{"formula": "S-deficient monolayer MoS2 lacking one in 16 of the top-layer S atoms", "case": "etch step CF3I(g) → I and CF3, at the surface (CF3I breaking its C-I bond), supercell cross-section 1.40 nm²", "xc": "HSE06-D3(BJ)//r2SCAN+rVV10", "remark": "not checked against measurements", "binding energy of the reactant to the surface (negative if bound) [eV]": -0.53, "product energy relative to the separated reactants [eV]": -0.54}
{"formula": "F/α-cristobalite SiO2(101) at a coverage of 4.9 nm⁻²", "case": "etch step (*O)SiF3 + ClF3(g) → *OClF2 + SiF4(g) (ClF3 breaking the last Si-O back bond; once the site has reacted with 2 HF), supercell cross-section 1.63 nm²", "xc": "HSE06-D3(BJ)//r2SCAN+rVV10 with a CCSD(T) cluster correction", "remark": "not checked against measurements", "binding energy of the reactant to the surface (negative if bound) [eV]": -0.38}
{"formula": "fluorinated α-Al2O3(0001) with 15.3 F/nm²", "case": "ligand transfer F* + AlCl2(CH3) → Cl* + AlFCl(CH3), which hands Cl to a top Al atom (originally bonded to 3 O and 3 F), 1.37 nm^2 surface supercell", "xc": "ωB97M-V//r2SCAN+rVV10", "remark": "not checked against measurements", "initial-state adsorption energy E_ads (negative values indicate binding) [eV]": -0.42, "reaction energy with the surface in its lowest-energy configuration found, separated reactants to separated products [eV]": 0.83}
{"formula": "surface-fluorinated monoclinic ZrO2(-111) (F coverage: 18.0 atoms/nm²)", "case": "ligand transfer F* + AlCl2(CH3) → Cl* + AlFCl(CH3), which hands Cl to a top Zr atom (originally bonded to 5 F and 3 O), 1.33 nm^2 surface supercell", "xc": "RPBE//r2SCAN+rVV10", "remark": "not checked against measurements; the starting site has a lower form; the surface is metastable, as it has a lower form", "initial-state adsorption energy E_ads (negative values indicate binding) [eV]": -0.03, "net reaction energy including product desorption, relative to the separated reactants [eV]": 0.32, "reaction energy from the separated reactants to the adsorbed products, before desorption [eV]": 0.18, "E_des(product) [eV]": 0.14}